Calculated properties

With PBEsol + harmonic transition-state theory on rescaled r2SCAN geometries and vibrations, we obtain for H migration by the interstitial mechanism in RuTi (Pm-3m) (no tunneling, under 1 bar of H2, as if the solution stayed dilute and no compound formed) (remark: not checked against measurements) a log₁₀ of the permeability Φ (atoms m⁻¹ s⁻¹) at 100 °C of 9.4, a log₁₀ of the permeability Φ (atoms m⁻¹ s⁻¹) at 400 °C of 13.9 and a log₁₀ of the permeability Φ (atoms m⁻¹ s⁻¹) at 800 °C of 16.0.

With harmonic transition-state theory on rev-vdW-DF2, we obtain for the surface dissociation step SiFI3* + * → SiFI2* + I* on Co/Si-terminated CoSi(100) (remark: this method missed its lab check on barriers; the barrier may be too low, as DFT didn't follow the whole path) a log₁₀ of the forward rate constant kf (s⁻¹) at 200 °C of 10.9, a log₁₀ of the forward rate constant kf (s⁻¹) at 300 °C of 11.1, a log₁₀ of the forward rate constant kf (s⁻¹) at 400 °C of 11.3, a log10(k_rev/s⁻¹) at 300 °C, per site at unit coverages of 6.1 and a log10 γ at 300 °C, γ = reaction probability per gas-surface collision of 0.0.

Calculations on vanadium (V, which isn't a vacancy) on Al's site in Al7BN8 (Cm) (an ordered alloy, on the 4b site with 4 N neighbours at a mean 1.90 Å) with hybrid DFT (HSE06) yield a nearest-neighbor V-N distance (charge state +2) of 1.73 Å, a distance of the V atom from the lattice site, charge +2 of 0.12 Å, a nearest-neighbor V-N distance (charge state +1) of 1.86 Å, a distance of the V atom from the lattice site, charge +1 of 0.07 Å, a nearest-neighbor V-N distance (charge state 0) of 1.91 Å and a distance of the V atom from the lattice site, charge 0 of 0.08 Å.

With scalar-relativistic MP2, we obtain for an isolated pair of neutral Rb and Hf atoms (lowest electronic state found, relative to the separate atoms) (remark: not checked against measurements) a pair potential V(r) at r = 0.45 Å of 4375.3 eV, a pair potential V(r) at r = 0.5 Å of 3139.7 eV, a pair potential V(r) at r = 0.6 Å of 1640.3 eV, a pair potential V(r) at r = 0.7 Å of 920.8 eV, a pair potential V(r) at r = 0.8 Å of 552.7 eV and a pair potential V(r) at r = 0.9 Å of 344.7 eV.